The point defect Vac_Ir in IrSi (Pnma) was studied in RPBE + transition-state theory with r²SCAN vibrations (remark: the same calculation in r2SCAN missed its lab check on diffusion in compounds; the perfect crystal would probably distort at 0 K; a lower path may exist; the crystal distorts easily, so it may depend on the cell; an unusually small prefactor, for which the harmonic approximation is untested), where its base-10 logarithm of the b-axis defect diffusivity in cm²/s at 300 °C equals -27.2.
Within r²SCAN + transition-state theory with r²SCAN vibrations, the Sc adatom on a CrB-type ScSi(010) surface terminated by both Sc and Si atoms (ideal surface with the energetically preferred termination) (remark: this method missed its lab check on pure metals' adatoms; uses lower magnetic states in which it wasn't relaxed) is found to have a log10 of the in-plane defect diffusivity perpendicular to [001] in cm²/s at 300 °C of -7.4, a common logarithm of the surface mass-transport product δD (cm³/s) across [001] in stoichiometric material at 100 °C of -53.9, a common logarithm of the surface mass-transport product δD (cm³/s) across [001] in stoichiometric material at 300 °C of -38.3 and a common logarithm of the surface mass-transport product δD (cm³/s) across [001] in stoichiometric material at 400 °C of -34.0.
Within r²SCAN + transition-state theory with r²SCAN vibrations, Pd–Si vacancy pair in PdSi (Pnma) (remark: this method missed its lab check on diffusion in compounds; a lower path may exist) is found to have a log10 of the defect diffusion coefficient along the c axis in cm²/s at 300 °C of -10.1.
the vacancy left by removing one Si atom from the Si-terminated (011) surface of MnP-type RhSi (ideal surface with the energetically preferred termination) was studied in RPBE + transition-state theory with r²SCAN vibrations (remark: the same calculation in r2SCAN missed its lab check on pure metals' adatoms), where its decimal logarithm of the defect diffusivity in cm²/s for surface migration along [100] at 300 °C equals -20.1, its log10(δD_s / cm³ s⁻¹) at 100 °C along [100], stoichiometric crystal equals -53.2, its log10(δD_s / cm³ s⁻¹) at 300 °C along [100], stoichiometric crystal equals -37.3 and its log10(δD_s / cm³ s⁻¹) at 400 °C along [100], stoichiometric crystal equals -32.9.
Within RPBE + transition-state theory with r²SCAN vibrations, the point defect Vac_Al in Al3Ru2 (I4/mmm) (remark: the same calculation in r2SCAN missed its lab check on diffusion in compounds; a lower path may exist; uses lower magnetic states in which it wasn't relaxed) is found to have a log10 of the defect diffusion coefficient along the c axis in cm²/s at 300 °C of -17.4.
a single Zr vacancy at the mixed Si/Zr-terminated ZrSi(001) surface (CrB type) (unreconstructed surface) was studied in r²SCAN + transition-state theory with r²SCAN vibrations (remark: this method missed its lab check on pure metals' adatoms; uses lower magnetic states in which it wasn't relaxed; this ideal face wouldn't be stable in equilibrium), where its decimal logarithm of the defect diffusivity in cm²/s for surface migration along [100] at 300 °C equals -21.5, its log10(δD_s / cm³ s⁻¹) at 100 °C along [100], stoichiometric crystal equals -48.6, its log10(δD_s / cm³ s⁻¹) at 300 °C along [100], stoichiometric crystal equals -34.7 and its log10(δD_s / cm³ s⁻¹) at 400 °C along [100], stoichiometric crystal equals -30.8.
Within RPBE + transition-state theory with r²SCAN vibrations, the Ni adatom on Al/Ni-terminated D513 Ni2Al3(01-11) (ideal cut, lowest-energy termination) (remark: the same calculation in r2SCAN missed its lab check on pure metals' adatoms; a lower form of the defect may exist; this ideal face wouldn't be stable in equilibrium) is found to have a log10 of the in-plane defect diffusivity perpendicular to [100] in cm²/s at 300 °C of -15.2, a common logarithm of the surface mass-transport product δD (cm³/s) across [100] in stoichiometric material at 100 °C of -45.4, a common logarithm of the surface mass-transport product δD (cm³/s) across [100] in stoichiometric material at 300 °C of -32.6 and a common logarithm of the surface mass-transport product δD (cm³/s) across [100] in stoichiometric material at 400 °C of -29.0.
Within RPBE + transition-state theory with r²SCAN vibrations, the point defect Al_i in Al3Lu (Pm-3m) (remark: the same calculation in r2SCAN missed its lab check on diffusion in compounds; the barrier is too low for transition-state theory) is found to have a log10(D_defect / cm² s⁻¹) at 300 °C of -3.8.
Within RPBE + transition-state theory with r²SCAN vibrations, the point defect Al_i in Al3Cu2 (P-3m1) (remark: the same calculation in r2SCAN missed its lab check on diffusion in compounds) is found to have a log10 of the defect diffusion coefficient along the c axis in cm²/s at 300 °C of -6.0.
Within PBEsol + transition-state theory with r²SCAN vibrations, Sc_Al–V_Al defect complex in Al2Sc (Fd-3m) (remark: the same calculation in r2SCAN missed its lab check on diffusion in compounds) is found to have a log10(D_defect / cm² s⁻¹) at 300 °C of -11.2.
Within RPBE + transition-state theory with r²SCAN vibrations, the Si adatom on Si-terminated fluorite CoSi2(111) (ideal surface with the energetically preferred termination) (remark: the same calculation in r2SCAN missed its lab check on pure metals' adatoms; its lowest form is Si on Co's site plus Co adatom; the vibrations may not be converged with the k-points; this ideal face wouldn't be stable in equilibrium) is found to have a log₁₀(Dd / cm² s⁻¹) at 300 °C of -8.1.
Within r²SCAN + transition-state theory with r²SCAN vibrations, the Al vacancy on Al/Mo-terminated A15 Mo3Al(100) (ideal surface with the energetically preferred termination) (remark: this method missed its lab check on pure metals' adatoms; a lower path may exist; may include the magnetism of the slab's underside; uses lower magnetic states in which it wasn't relaxed; this ideal face wouldn't be stable in equilibrium) is found to have a decimal logarithm of the defect diffusivity D_def in cm²/s at 300 °C for the faster of two mutually perpendicular directions in the surface plane of -19.2, a log₁₀(δD_s in cm³/s) at 100 °C (faster of two orthogonal surface directions, stoichiometric crystal) of -68.4, a log₁₀(δD_s in cm³/s) at 300 °C (faster of two orthogonal surface directions, stoichiometric crystal) of -46.9 and a log₁₀(δD_s in cm³/s) at 400 °C (faster of two orthogonal surface directions, stoichiometric crystal) of -41.0.
Within RPBE + transition-state theory with r²SCAN vibrations, the Ni vacancy on Ni/Si-terminated δ-Ni2Si(001) (ideal surface with the energetically preferred termination) (remark: the same calculation in r2SCAN missed its lab check on pure metals' adatoms; a lower form of the defect may exist; this ideal face wouldn't be stable in equilibrium) is found to have a decimal logarithm of the defect diffusivity in cm²/s for surface migration along [010] at 300 °C of -8.2, a log10(δD_s / cm³ s⁻¹) at 100 °C along [010], stoichiometric crystal of -25.5, a log10(δD_s / cm³ s⁻¹) at 300 °C along [010], stoichiometric crystal of -20.4 and a log10(δD_s / cm³ s⁻¹) at 400 °C along [010], stoichiometric crystal of -19.0.
Within RPBE + transition-state theory with r²SCAN vibrations, the point defect Vac_Re in Al6Re (Cmcm) (remark: the same calculation in r2SCAN missed its lab check on diffusion in compounds; a lower path may exist; may not be converged with the cell's size) is found to have a log10 of the defect diffusion coefficient along the c axis in cm²/s at 300 °C of -35.8.
a single molybdenum adatom on the (111) surface of body-centered cubic molybdenum (unreconstructed surface) was studied in PBEsol + transition-state theory with r²SCAN vibrations (remark: the same calculation in r2SCAN missed its lab check; this ideal face wouldn't be stable in equilibrium), where its log₁₀(Dd / cm² s⁻¹) at 300 °C equals -19.4.
an isolated Al adatom on cubic L1_2 Al3Zr(100) with mixed Al/Zr termination (ideal surface with the energetically preferred termination) was studied in r²SCAN + transition-state theory with r²SCAN vibrations (remark: this method missed its lab check on pure metals' adatoms), where its log₁₀(Dd / cm² s⁻¹) at 300 °C equals -4.9, its base-10 logarithm of the surface mass-transport coefficient δD in cm³ s⁻¹ at 100 °C, stoichiometric material equals -28.4, its base-10 logarithm of the surface mass-transport coefficient δD in cm³ s⁻¹ at 300 °C, stoichiometric material equals -21.7 and its base-10 logarithm of the surface mass-transport coefficient δD in cm³ s⁻¹ at 400 °C, stoichiometric material equals -19.8.
The point defect Vac_Si in SiZr2 (I4/mcm) was studied in r²SCAN + transition-state theory with r²SCAN vibrations (remark: this method missed its lab check on diffusion in compounds; a lower path may exist), where its log10 of the defect diffusivity in the basal plane in cm²/s at 300 °C equals -48.5.
Ca_Al–V_Al defect complex in Al2Ca (Fd-3m) was studied in r²SCAN + transition-state theory with r²SCAN vibrations (remark: this method missed its lab check on diffusion in compounds), where its log10(D_defect / cm² s⁻¹) at 300 °C equals -13.0.
the aluminum vacancy on the aluminum-terminated (111) face of C15-type Al2Lu (ideal surface with the energetically preferred termination) was studied in PBEsol + transition-state theory with r²SCAN vibrations (remark: the same calculation in r2SCAN missed its lab check on pure metals' adatoms), where its log₁₀(Dd / cm² s⁻¹) at 300 °C equals -7.5, its base-10 logarithm of the surface mass-transport coefficient δD in cm³ s⁻¹ at 100 °C, stoichiometric material equals -31.3, its base-10 logarithm of the surface mass-transport coefficient δD in cm³ s⁻¹ at 300 °C, stoichiometric material equals -23.4 and its base-10 logarithm of the surface mass-transport coefficient δD in cm³ s⁻¹ at 400 °C, stoichiometric material equals -21.3.
Interstitial Li in Al3Li (Pm-3m) was studied in RPBE + transition-state theory with r²SCAN vibrations (remark: the same calculation in r2SCAN missed its lab check on diffusion in compounds), where its log10(D_defect / cm² s⁻¹) at 300 °C equals -3.7.
Within r²SCAN + transition-state theory with r²SCAN vibrations, the Ca vacancy on Ca/Si-terminated CrB-type CaSi(001) (ideal cut) (remark: this method missed its lab check on pure metals' adatoms; its lowest form is Si vacancy plus Si on Ca's site; a lower path may exist; this ideal face wouldn't be stable in equilibrium; uses lower magnetic states in which it wasn't relaxed) is found to have a log10 of the in-plane defect diffusivity perpendicular to [100] in cm²/s at 300 °C of -22.7.
The point defect Vac_Nb in Al3Nb (I4/mmm) (Al3Ti-type structure) was studied in RPBE + transition-state theory with r²SCAN vibrations (remark: the same calculation in r2SCAN missed its lab check on diffusion in compounds; a lower path may exist), where its log10 of the defect diffusivity in the basal plane in cm²/s at 300 °C equals -36.6.
Within r²SCAN + transition-state theory with r²SCAN vibrations, the Ni adatom on Si-terminated fluorite NiSi2(111) (ideal cut, lowest-energy termination) (remark: this method missed its lab check on pure metals' adatoms; a lower path may exist; this ideal face wouldn't be stable in equilibrium) is found to have a log₁₀(Dd / cm² s⁻¹) at 300 °C of -15.9.
Within PBEsol + transition-state theory with r²SCAN vibrations, Al_Hf–V_Hf defect complex in AlHf (Cmcm) (remark: the same calculation in r2SCAN missed its lab check on diffusion in compounds; its lowest form is Al vacancy plus 2 × Al on Hf's site; a lower path may exist) is found to have a log10(D_defect,a / cm² s⁻¹) at 300 °C of -18.9.
Within PBEsol + transition-state theory with r²SCAN vibrations, Cu vacancy in Cu3Al (Pmmn) (with the a axis shorter than b) (remark: the same calculation in r2SCAN missed its lab check on diffusion in compounds) is found to have a log10(D_defect,a / cm² s⁻¹) at 300 °C of -9.5.
the Y adatom on a CrB-type YSi(010) surface whose outermost layer is yttrium (ideal surface with the energetically preferred termination) was studied in r²SCAN + transition-state theory with r²SCAN vibrations (remark: this method missed its lab check on pure metals' adatoms; uses lower magnetic states in which it wasn't relaxed; this ideal face wouldn't be stable in equilibrium), where its decimal logarithm of the defect diffusivity in cm²/s for surface migration along [001] at 300 °C equals -7.2, its log10(δD_s / cm³ s⁻¹) at 100 °C along [001], stoichiometric crystal equals -49.9, its log10(δD_s / cm³ s⁻¹) at 300 °C along [001], stoichiometric crystal equals -35.7 and its log10(δD_s / cm³ s⁻¹) at 400 °C along [001], stoichiometric crystal equals -31.8.
Within RPBE + transition-state theory with r²SCAN vibrations, Al_Cu–V_Cu defect complex in AlCu (C2/m) (unit cell angle β = 125°) (remark: the same calculation in r2SCAN missed its lab check on diffusion in compounds; a lower path may exist) is found to have a base-10 logarithm of the b-axis defect diffusivity in cm²/s at 300 °C of -12.8.
Within PBEsol + transition-state theory with r²SCAN vibrations, interstitial Lu in LuSi (Cmcm) (remark: the same calculation in r2SCAN missed its lab check on diffusion in compounds; its lowest form is Lu on Si's site plus Si interstitial) is found to have a log10 of the defect diffusion coefficient along the c axis in cm²/s at 300 °C of -12.7.
the Al vacancy on the Al termination of P21/m-phase AuAl(001) (cut: ideal, termination: lowest energy, cell angle β: 92°) was studied in PBEsol + transition-state theory with r²SCAN vibrations (remark: the same calculation in r2SCAN missed its lab check on pure metals' adatoms; its lowest form is 2 × Al vacancy plus Al on Au's site plus Au on Al's site plus Al adatom; a lower form of the defect may exist; may depend on the cell's size; this ideal face wouldn't be stable in equilibrium), where its decimal logarithm of the defect diffusivity in cm²/s for surface migration along [010] at 300 °C equals -5.6.
the Al adatom on Al-terminated θ-CuAl2(211) (ideal surface with the energetically preferred termination) was studied in RPBE + transition-state theory with r²SCAN vibrations (remark: the same calculation in r2SCAN missed its lab check on pure metals' adatoms; this ideal face wouldn't be stable in equilibrium), where its log10 of the in-plane defect diffusivity perpendicular to [-111] in cm²/s at 300 °C equals -7.2, its common logarithm of the surface mass-transport product δD (cm³/s) across [-111] in stoichiometric material at 100 °C equals -21.4, its common logarithm of the surface mass-transport product δD (cm³/s) across [-111] in stoichiometric material at 300 °C equals -16.8 and its common logarithm of the surface mass-transport product δD (cm³/s) across [-111] in stoichiometric material at 400 °C equals -15.6.
Os on Si's site paired with one Si vacancy in OsSi (Pm-3m) was studied in r²SCAN + transition-state theory with r²SCAN vibrations (remark: this method missed its lab check on diffusion in compounds; uses lower magnetic states in which it wasn't relaxed), where its log10(D_defect / cm² s⁻¹) at 300 °C equals -19.3.
Zr–Si vacancy pair in Si2Zr (Cmcm) was studied in r²SCAN + transition-state theory with r²SCAN vibrations (remark: this method missed its lab check on diffusion in compounds; a lower path may exist), where its log10(D_defect,a / cm² s⁻¹) at 300 °C equals -21.8.